tetragonal BaIrPdIn2 (P4/nmm), (100)-oriented surface, 7.0 Å thin film | DFT-LDA | N(E) within ~0.2 eV of EF: 0.658 states/eV per atom